Calculated properties

EtSH adsorbed on TiN(111), with a full layer of O in the places of the next N, not dissociated, surface concentration 1.08E14 cm-2 by rev-vdW-DF2 (remark: an idealized termination) -> shortest S_ads–Ti_surf bond distance 2.71 Å